{"formula": "Ag2Sn2Ge3P6", "sg": "I-42m", "case": "temperature: 300", "xc": "r2SCAN+rVV10", "remark": "without scattering by electrons", "lattice contribution to the thermal conductivity at room temperature, maximized over direction (Boltzmann equation, r2SCAN functional) [W/m-K]": 1.70, "average lattice thermal conductivity κL at room temperature without isotope scattering (Boltzmann transport equation, r2SCAN) [W/m-K]": 1.61, "aa component of the lattice thermal conductivity tensor at room temperature (BTE with r2SCAN force constants) [W/m-K]": 1.54, "κ_lat,b (300 K, BTE, r2SCAN) [W/m-K]": 1.54, "phonon thermal conductivity along the c axis at room temperature from r2SCAN Boltzmann transport calculations [W/m-K]": 1.70}
{"formula": "B3 zinc oxide", "case": "temperature: 300", "xc": "r²SCAN", "lattice contribution to the thermal conductivity at room temperature, maximized over direction (Boltzmann equation, r2SCAN functional) [W/m-K]": 53.15, "average lattice thermal conductivity κL at room temperature without isotope scattering (Boltzmann transport equation, r2SCAN) [W/m-K]": 59.73, "four-phonon scattering rate of heat-carrying phonons normalized to their total rate at room temperature (Boltzmann equation, r2SCAN functional) [%]": 13.6, "phonon mean free path at 50% cumulative lattice thermal conductivity at room temperature (BTE, r2SCAN) [nm]": 123.4, "aa component of the lattice thermal conductivity tensor at room temperature (BTE with r2SCAN force constants) [W/m-K]": 53.15, "κ_lat,b (300 K, BTE, r2SCAN) [W/m-K]": 53.15, "expt.": "ZnO (wurtzite, P63mc): thermal conductivity 60 W/(m K) (in the basal plane)"}
{"formula": "silver palladium oxide Ag2PdO3", "sg": "R32", "case": "temperature: 300", "xc": "r²SCAN", "lattice contribution to the thermal conductivity at room temperature, maximized over direction (Boltzmann equation, r2SCAN functional) [W/m-K]": 2.06, "average lattice thermal conductivity κL at room temperature without isotope scattering (Boltzmann transport equation, r2SCAN) [W/m-K]": 2.08, "four-phonon scattering rate of heat-carrying phonons normalized to their total rate at room temperature (Boltzmann equation, r2SCAN functional) [%]": 17.5, "phonon mean free path at 50% cumulative lattice thermal conductivity at room temperature (BTE, r2SCAN) [nm]": 6.8, "aa component of the lattice thermal conductivity tensor at room temperature (BTE with r2SCAN force constants) [W/m-K]": 2.06, "κ_lat,b (300 K, BTE, r2SCAN) [W/m-K]": 2.06}
{"formula": "thallium indium disulfide-III", "sg": "P63/mmc", "case": "temperature: 300", "xc": "r²SCAN", "lattice contribution to the thermal conductivity at room temperature, maximized over direction (Boltzmann equation, r2SCAN functional) [W/m-K]": 1.41, "average lattice thermal conductivity κL at room temperature without isotope scattering (Boltzmann transport equation, r2SCAN) [W/m-K]": 1.25, "four-phonon scattering rate of heat-carrying phonons normalized to their total rate at room temperature (Boltzmann equation, r2SCAN functional) [%]": 18.1, "phonon mean free path at 50% cumulative lattice thermal conductivity at room temperature (BTE, r2SCAN) [nm]": 4.3, "aa component of the lattice thermal conductivity tensor at room temperature (BTE with r2SCAN force constants) [W/m-K]": 1.41, "κ_lat,b (300 K, BTE, r2SCAN) [W/m-K]": 1.41}
{"formula": "spinel MgIn2O4", "sg": "Fd-3m", "case": "temperature: 300", "xc": "r²SCAN", "lattice contribution to the thermal conductivity at room temperature, maximized over direction (Boltzmann equation, r2SCAN functional) [W/m-K]": 24.69, "average lattice thermal conductivity κL at room temperature without isotope scattering (Boltzmann transport equation, r2SCAN) [W/m-K]": 24.79, "four-phonon scattering rate of heat-carrying phonons normalized to their total rate at room temperature (Boltzmann equation, r2SCAN functional) [%]": 4.6, "phonon mean free path at 50% cumulative lattice thermal conductivity at room temperature (BTE, r2SCAN) [nm]": 249.2, "aa component of the lattice thermal conductivity tensor at room temperature (BTE with r2SCAN force constants) [W/m-K]": 24.69, "κ_lat,b (300 K, BTE, r2SCAN) [W/m-K]": 24.69}
{"formula": "PdAl2Te4", "sg": "I4/m", "case": "temperature: 300", "xc": "r2SCAN+rVV10", "lattice contribution to the thermal conductivity at room temperature, maximized over direction (Boltzmann equation, r2SCAN functional) [W/m-K]": 6.57, "average lattice thermal conductivity κL at room temperature without isotope scattering (Boltzmann transport equation, r2SCAN) [W/m-K]": 6.26, "four-phonon scattering rate of heat-carrying phonons normalized to their total rate at room temperature (Boltzmann equation, r2SCAN functional) [%]": 6.0, "phonon mean free path at 50% cumulative lattice thermal conductivity at room temperature (BTE, r2SCAN) [nm]": 70.5, "aa component of the lattice thermal conductivity tensor at room temperature (BTE with r2SCAN force constants) [W/m-K]": 5.85, "κ_lat,b (300 K, BTE, r2SCAN) [W/m-K]": 5.85}
{"formula": "scheelite-type lead tungstate", "sg": "I41/a", "xc": "r²SCAN", "lattice contribution to the thermal conductivity at room temperature, maximized over direction (Boltzmann equation, r2SCAN functional) [W/m-K]": 1.48}
{"formula": "YTaRu4Sn2", "sg": "P4/mmm", "case": "temperature: 300", "xc": "r²SCAN", "remark": "without scattering by electrons", "lattice contribution to the thermal conductivity at room temperature, maximized over direction (Boltzmann equation, r2SCAN functional) [W/m-K]": 13.16, "average lattice thermal conductivity κL at room temperature without isotope scattering (Boltzmann transport equation, r2SCAN) [W/m-K]": 13.75, "aa component of the lattice thermal conductivity tensor at room temperature (BTE with r2SCAN force constants) [W/m-K]": 13.16, "κ_lat,b (300 K, BTE, r2SCAN) [W/m-K]": 13.16, "phonon thermal conductivity along the c axis at room temperature from r2SCAN Boltzmann transport calculations [W/m-K]": 10.46}
{"formula": "YScH2O2", "sg": "P-4m2", "case": "temperature: 300", "xc": "r²SCAN", "lattice contribution to the thermal conductivity at room temperature, maximized over direction (Boltzmann equation, r2SCAN functional) [W/m-K]": 11.82, "average lattice thermal conductivity κL at room temperature without isotope scattering (Boltzmann transport equation, r2SCAN) [W/m-K]": 11.08, "four-phonon scattering rate of heat-carrying phonons normalized to their total rate at room temperature (Boltzmann equation, r2SCAN functional) [%]": 4.8, "phonon mean free path at 50% cumulative lattice thermal conductivity at room temperature (BTE, r2SCAN) [nm]": 45.8, "aa component of the lattice thermal conductivity tensor at room temperature (BTE with r2SCAN force constants) [W/m-K]": 11.82, "κ_lat,b (300 K, BTE, r2SCAN) [W/m-K]": 11.82}
{"formula": "CsKSb", "sg": "Pnma", "case": "temperature: 300", "xc": "r2SCAN+rVV10", "lattice contribution to the thermal conductivity at room temperature, maximized over direction (Boltzmann equation, r2SCAN functional) [W/m-K]": 0.37, "average lattice thermal conductivity κL at room temperature without isotope scattering (Boltzmann transport equation, r2SCAN) [W/m-K]": 0.35, "four-phonon scattering rate of heat-carrying phonons normalized to their total rate at room temperature (Boltzmann equation, r2SCAN functional) [%]": 15.6, "phonon mean free path at 50% cumulative lattice thermal conductivity at room temperature (BTE, r2SCAN) [nm]": 9.4, "aa component of the lattice thermal conductivity tensor at room temperature (BTE with r2SCAN force constants) [W/m-K]": 0.34, "κ_lat,b (300 K, BTE, r2SCAN) [W/m-K]": 0.37}
{"formula": "C-type lutetium oxide", "xc": "r²SCAN", "lattice contribution to the thermal conductivity at room temperature, maximized over direction (Boltzmann equation, r2SCAN functional) [W/m-K]": 13.79}
{"formula": "SnGe2Te3", "sg": "P3m1", "case": "temperature: 300", "xc": "r2SCAN+rVV10", "lattice contribution to the thermal conductivity at room temperature, maximized over direction (Boltzmann equation, r2SCAN functional) [W/m-K]": 2.16, "average lattice thermal conductivity κL at room temperature without isotope scattering (Boltzmann transport equation, r2SCAN) [W/m-K]": 1.90, "four-phonon scattering rate of heat-carrying phonons normalized to their total rate at room temperature (Boltzmann equation, r2SCAN functional) [%]": 15.0, "phonon mean free path at 50% cumulative lattice thermal conductivity at room temperature (BTE, r2SCAN) [nm]": 7.9, "aa component of the lattice thermal conductivity tensor at room temperature (BTE with r2SCAN force constants) [W/m-K]": 2.16, "κ_lat,b (300 K, BTE, r2SCAN) [W/m-K]": 2.16}
{"formula": "mercury cadmium zinc sulfide Hg2CdZnS4", "sg": "I-4", "case": "temperature: 300", "xc": "r2SCAN+rVV10", "lattice contribution to the thermal conductivity at room temperature, maximized over direction (Boltzmann equation, r2SCAN functional) [W/m-K]": 0.74, "average lattice thermal conductivity κL at room temperature without isotope scattering (Boltzmann transport equation, r2SCAN) [W/m-K]": 0.73, "four-phonon contribution to the total scattering rate of heat-carrying phonons at room temperature (dispersion-corrected r2SCAN) [%]": 35, "phonon mean free path at 50% cumulative lattice thermal conductivity at room temperature (BTE, r2SCAN) [nm]": 7.8, "aa component of the lattice thermal conductivity tensor at room temperature (BTE with r2SCAN force constants) [W/m-K]": 0.74, "κ_lat,b (300 K, BTE, r2SCAN) [W/m-K]": 0.74}
{"formula": "intermetallic RuGaAl", "sg": "Fdd2", "case": "temperature: 300", "xc": "r²SCAN", "lattice contribution to the thermal conductivity at room temperature, maximized over direction (Boltzmann equation, r2SCAN functional) [W/m-K]": 13.10, "average lattice thermal conductivity κL at room temperature without isotope scattering (Boltzmann transport equation, r2SCAN) [W/m-K]": 11.44, "four-phonon scattering rate of heat-carrying phonons normalized to their total rate at room temperature (Boltzmann equation, r2SCAN functional) [%]": 4.3, "phonon mean free path at 50% cumulative lattice thermal conductivity at room temperature (BTE, r2SCAN) [nm]": 46.9, "aa component of the lattice thermal conductivity tensor at room temperature (BTE with r2SCAN force constants) [W/m-K]": 10.66, "κ_lat,b (300 K, BTE, r2SCAN) [W/m-K]": 13.10}
{"formula": "PdPt3S4", "sg": "P42/m", "case": "temperature: 300", "xc": "r²SCAN", "lattice contribution to the thermal conductivity at room temperature, maximized over direction (Boltzmann equation, r2SCAN functional) [W/m-K]": 28.31, "average lattice thermal conductivity κL at room temperature without isotope scattering (Boltzmann transport equation, r2SCAN) [W/m-K]": 29.30, "four-phonon scattering rate of heat-carrying phonons normalized to their total rate at room temperature (Boltzmann equation, r2SCAN functional) [%]": 14.4, "phonon mean free path at 50% cumulative lattice thermal conductivity at room temperature (BTE, r2SCAN) [nm]": 170.6, "aa component of the lattice thermal conductivity tensor at room temperature (BTE with r2SCAN force constants) [W/m-K]": 28.31, "κ_lat,b (300 K, BTE, r2SCAN) [W/m-K]": 28.31}
{"formula": "GaSiS", "sg": "R-3m", "case": "temperature: 300", "xc": "r2SCAN+D4", "lattice contribution to the thermal conductivity at room temperature, maximized over direction (Boltzmann equation, r2SCAN functional) [W/m-K]": 34.90, "average lattice thermal conductivity κL at room temperature without isotope scattering (Boltzmann transport equation, r2SCAN) [W/m-K]": 26.21, "four-phonon scattering rate of heat-carrying phonons normalized to their total rate at room temperature (Boltzmann equation, r2SCAN functional) [%]": 12.0, "phonon mean free path at 50% cumulative lattice thermal conductivity at room temperature (BTE, r2SCAN) [nm]": 87.5, "aa component of the lattice thermal conductivity tensor at room temperature (BTE with r2SCAN force constants) [W/m-K]": 34.90, "κ_lat,b (300 K, BTE, r2SCAN) [W/m-K]": 34.90}
{"formula": "zinc gallium oxide Zn2Ga2O5", "sg": "Cm", "case": "temperature: 300", "xc": "r²SCAN", "lattice contribution to the thermal conductivity at room temperature, maximized over direction (Boltzmann equation, r2SCAN functional) [W/m-K]": 20.02, "average lattice thermal conductivity κL at room temperature without isotope scattering (Boltzmann transport equation, r2SCAN) [W/m-K]": 13.40, "four-phonon scattering rate of heat-carrying phonons normalized to their total rate at room temperature (Boltzmann equation, r2SCAN functional) [%]": 11.0, "phonon mean free path at 50% cumulative lattice thermal conductivity at room temperature (BTE, r2SCAN) [nm]": 69.0, "aa component of the lattice thermal conductivity tensor at room temperature (BTE with r2SCAN force constants) [W/m-K]": 10.21, "κ_lat,b (300 K, BTE, r2SCAN) [W/m-K]": 20.02}
{"formula": "NdClF2", "sg": "R-3m", "xc": "r2SCAN+rVV10", "lattice contribution to the thermal conductivity at room temperature, maximized over direction (Boltzmann equation, r2SCAN functional) [W/m-K]": 2.74}
{"formula": "Be4Pd2Se5S", "sg": "P-4m2", "case": "temperature: 300", "xc": "r²SCAN", "lattice contribution to the thermal conductivity at room temperature, maximized over direction (Boltzmann equation, r2SCAN functional) [W/m-K]": 28.23, "average lattice thermal conductivity κL at room temperature without isotope scattering (Boltzmann transport equation, r2SCAN) [W/m-K]": 24.28, "four-phonon scattering rate of heat-carrying phonons normalized to their total rate at room temperature (Boltzmann equation, r2SCAN functional) [%]": 6.4, "phonon mean free path at 50% cumulative lattice thermal conductivity at room temperature (BTE, r2SCAN) [nm]": 73.9, "aa component of the lattice thermal conductivity tensor at room temperature (BTE with r2SCAN force constants) [W/m-K]": 28.23, "κ_lat,b (300 K, BTE, r2SCAN) [W/m-K]": 28.23}
{"formula": "LaAlTeO6", "sg": "P-6c2", "case": "temperature: 300", "xc": "r²SCAN", "lattice contribution to the thermal conductivity at room temperature, maximized over direction (Boltzmann equation, r2SCAN functional) [W/m-K]": 11.73, "average lattice thermal conductivity κL at room temperature without isotope scattering (Boltzmann transport equation, r2SCAN) [W/m-K]": 11.67, "four-phonon scattering rate of heat-carrying phonons normalized to their total rate at room temperature (Boltzmann equation, r2SCAN functional) [%]": 2.9, "phonon mean free path at 50% cumulative lattice thermal conductivity at room temperature (BTE, r2SCAN) [nm]": 49.9, "aa component of the lattice thermal conductivity tensor at room temperature (BTE with r2SCAN force constants) [W/m-K]": 11.73, "κ_lat,b (300 K, BTE, r2SCAN) [W/m-K]": 11.73}